First-principles data

* Ta<sub>2</sub>C (space group P-3m1), fluorine trapped by the tantalum vacancy, F next to 3 Ta: r²SCAN shortest F-Ta interatomic distance 2.18 Å, d(F–V_Ta) with the vacancy at the nearest ideal Ta site 1.30 Å